hexagonal Zn2Nb in P63/mmc, No. 194 | r²SCAN | minimum Zn–Zn interatomic distance: 2.43 Å | dNN(Nb–Zn): 2.91 Å
SrPuRuO6 in P-31c | r2SCAN+U | dNN(Ru–O): 1.96 Å | dNN(Pu–O): 2.14 Å | dNN(Sr–O): 2.53 Å
orthorhombic CuSeF in Pmn21, No. 31 | r²SCAN | dNN(Cu–F): 1.95 Å | dNN(Cu–Se): 2.34 Å
triclinic FeH10P4O16 in P-1, No. 2 | r2SCAN+U+rVV10 | dNN(H–O): 0.98 Å | dNN(P–O): 1.51 Å | dNN(Fe–O): 2.07 Å
cubic Bi12Ir4Ca in Im-3, No. 204 | r2SCAN+rVV10 | dNN(Ir–Bi): 2.73 Å | dNN(Ca–Bi): 3.61 Å
tetragonal CeLa4N5 in I4, No. 79 | r²SCAN | dNN(Ce–N): 2.44 Å | dNN(La–N): 2.60 Å
tetragonal Ga4Pt3La in P4/mmm, No. 123 | r²SCAN | dNN(Pt–Ga): 2.54 Å | dNN(La–Pt): 3.29 Å
MnF4 in Pnma | r2SCAN+U+rVV10 | dNN(Mn–F): 1.70 Å